According to r2SCAN with semicore states, an O atom (bonded to 3 In and 1 Ga at 1.99 to 2.19 Å) in glassy InGaZnO4 (defect-free, melt-quenched sample 6) (remark: such values missed their lab check; a learned potential made the glass) has an oxygen-17 quadrupolar coupling C_Q of -2.50 MHz.